A Zn atom (neighbours O at 2.04, 2.04, 2.07 and 2.08 Å; H at 1.68 Å; nearest metal Zn at 2.72 Å; 1.68 Å from the defect) at interstitial H (charge -1; as H on metal; nearest metals Zn at 1.7 Å, Zn at 1.7 Å, Zn at 2.6 Å, In at 3.0 Å and Zn at 3.1 Å) in amorphous In-Zn oxide (In:Zn = 1:3) was studied in r²SCAN (remark: such values missed their lab check; a learned potential made the glass; usually not the lowest form at this charge; includes a lasting rearrangement of the glass), where its ⁶⁷Zn quadrupolar coupling constant C_Q equals 17.6 MHz and its asymmetry parameter η of the electric field gradient tensor equals 0.52.

Interstitial Zn in diamond cubic Si (space group Fd-3m) (charge +1, spin 1/2, about Td symmetry, nucleus: Si with 4 Si at 2.36 Å, 7.08 Å from the atom with the most spin, mean of 4 alike) was studied in DD-PBE0 on HSE06 geometries (remark: probably depends on the cell's size; the isotropic part lacks core polarization), where its A_iso(²⁹Si) equals -2.75 MHz and its anisotropic part b of the silicon-29 hyperfine interaction (where A∥ = a + 2b) equals 0.01 MHz.

Within DFT-LDA, a rutile cell of 12 TiO2 formula units with 2 Ti replaced with Lu and 1 O atom removed (lowest-energy config. found, stress = 0, SG Pm, ideal rutile axes a ≤ b) (remark: not checked against measurements; the rutile cell can't hold a distortion that may lower it; the cell is polar, so this may be a frozen ferroelectric's response; undoped rutile TiO2 comes out much too soft; includes local shifts around the defects) is found to have an ionic polarisation using formal charges of 7.4 μC cm⁻².

Within r2SCAN+rVV10, TiCl4 on rutile GeO2(110) with a fluorinated surface of 5.6 terminal and 5.6 bridging F per nm² (0.93 intact molecules per nm²) is found to have a Bader net charge on the adsorbed molecule or its fragments of 0.04 e and a vacuum energy level shift on adsorption of 0.08 eV.

An O atom (bonded to 2 Ga and 1 Zn; 2.77 Å from the defect) at an O vacancy holding one H (charge -1; as H on metal; the missing O was bonded to 1 In, 1 Ga and 2 Zn; nearest metals Zn at 1.6 Å, In at 1.6 Å, Zn at 2.1 Å, Zn at 2.4 Å and Ga at 2.9 Å) in amorphous oxide with a metal composition of In:Ga:Zn = 1:1:4 was studied in r²SCAN (remark: such values missed their lab check; a learned potential made the glass; it may ionize in a larger cell; metals trap two of the electrons, and in HSE06 such forms are almost never as stable as charge +1), where its ¹⁷O C_Q equals 4.95 MHz and its asymmetry parameter η of the electric field gradient tensor equals 0.34.

breakdown of Ni(CH2CHCH2)2 already adsorbed on Ni/Si-terminated NiSi(111) into Ni(CH2CHCH2)* and CH2CHCH2* was studied in harmonic transition-state theory on RPBE//rev-vdW-DF2, where its base-10 logarithm of the forward reaction rate constant in s⁻¹ at 200 °C equals 4.3, its base-10 logarithm of the forward reaction rate constant in s⁻¹ at 300 °C equals 5.7, its base-10 logarithm of the forward reaction rate constant in s⁻¹ at 400 °C equals 6.7, its log10 of the reverse rate constant in s⁻¹ at 300 °C, per site at unit coverages equals -7.0 and its log10 of the reactive sticking probability at 300 °C equals 0.0.

Within r²SCAN, a Zn atom (bonded to 4 O and 1 H; to 4 O without the defect; 1.85 Å from the defect) at an O vacancy holding two H (charge 0; as two H on metals; the missing O was bonded to 3 Ga; nearest metals Ga at 1.6 Å, Ga at 2.1 Å, Ga at 2.8 Å, Ga at 2.9 Å and Zn at 3.3 Å) in a-InGaZnO4 (cooling rate 3 K/ps) (remark: such values missed their lab check; a learned potential made the glass; includes a lasting rearrangement of the glass; the sign means little, as η is near 1) is found to have a ⁶⁷Zn quadrupolar coupling constant C_Q of -13.9 MHz and an asymmetry parameter η of the electric field gradient tensor of 0.95.

Within PBEsol ΔSCF on r2SCAN+rVV10 geometries, a C atom (in C3H6O2; bonded to 2 O and C, and to C of the surface) of reacted EtCOOH (turned into C4H9O2 (with CH3 from the slab, on Si)) on SiO2(101) (α-cristobalite, OSiMe3: 2.4 nm⁻², OH: 2.4 nm⁻²) (surface coverage 0.61 nm⁻²) (remark: not checked against measurements; one of several forms of this termination; other products may be lower) is found to have a core-level C 1s binding-energy shift (relative to C bonded to 2 O and C in gaseous EtCOOH) of -2.30 eV.

Within PBE0-D3(BJ)//ωB97X-D3(BJ), the gas-phase dissociative electron attachment e⁻ + FeCp(SiH3)(CO) → FeCp(CO) + SiH3⁻ (remark: not checked against measurements) is found to have a 0 K thermochemical limit for the reaction of 0.58 eV.

Within transition-state theory on HSE06-D3(BJ)//r2SCAN+rVV10, the reaction Hf(NMe2)4 → Hf(NMe2)3* + NMe2* (with further changes of bonds; Hf(NMe2)4 = tetrakis(dimethylamido)hafnium) on (0001) facet of wurtzite-type ZnO bearing 5.6 bridging hydroxyl (OH) groups per square nanometer (1.08 nm² periodic slab, gas held at 10 Pa) (remark: r2SCAN+rVV10 missed its lab check on sticking probabilities; crowded by its periodic images; includes a rearrangement of the surface; other bonds change too; the polar slab has an unscreened field; the saddle may be that of another motion; with estimated vibrations) is found to have a log10 of the site-normalized net reaction rate in s⁻¹ at 150 °C, with competing channels neglected of 4.1, a log10 of the site-normalized net reaction rate in s⁻¹ at 250 °C, with competing channels neglected of 4.1, a log10 of the site-normalized net reaction rate in s⁻¹ at 350 °C, with competing channels neglected of 4.0 and a log10 of the site-normalized net reaction rate in s⁻¹ at 450 °C, with competing channels neglected of 4.0.

the Σ19 (331)[1-10] symmetric tilt grain boundary in fluorite CoSi2 was studied in RPBE (remark: not checked against measurements; may include another fault beside the boundary; a lower structure may exist), where its work of separation of the interface equals 2.23 J/m^2.

C_i in AsIn4P3 (space group P-43m, No. 215) (ordered alloy) was studied in r2SCAN+rVV10 (remark: the spin is unsure; a lower state may be missing), where its number of unpaired electrons (q = +2) equals 0.0, its number of unpaired electrons (q = +1) equals 1, its number of unpaired electrons (q = 0) equals 2, its on-site magnetic moment of C in the +1 charge state, integrated over the PAW sphere equals 0.28 μB and its on-site magnetic moment of C in the 0 charge state, integrated over the PAW sphere equals 0.45 μB.

Within rev-vdW-DF2, solid Hf(C13H21)(Me)3 (C13H21 has SMILES CC(C)(C)c1cc[c-](C(C)(C)C)c1) (P21/c molecular crystal with 4 formula units in the primitive unit cell) is found to have a mass per unit volume of 1.606 g cm⁻³ and a unique-axis cell parameter of 9.431 Å.

the gas-phase reaction WOCl4 + SiH4 → W(O)HCl3 + SiH3Cl was studied in r2SCAN-D4//PBE0-D3(BJ) (remark: not checked against measurements), where its 298 K reaction enthalpy equals 0.0 kJ mol⁻¹.

Within harmonic transition-state theory on RPBE//rev-vdW-DF2, AlCl + H → Al + HCl (all species adsorbed on Cu(111)) (remark: only an estimate, as no saddle converged) is found to have a log10(kf/s⁻¹) at 200 °C, per site at unit coverages of -7.2, a log10(kf/s⁻¹) at 300 °C, per site at unit coverages of -3.3 and a log10(kf/s⁻¹) at 400 °C, per site at unit coverages of -0.4.

Within RPBE//rev-vdW-DF2, an adlayer of MeCp on Si-terminated ZrSi2(021) (axes c < a < b) (1.53 nm² cell) (remark: not checked against measurements) is found to have a mean energy of formation per adsorbate from CH4(g) and H2(g) at 4.6 per nm² of 8.04 eV.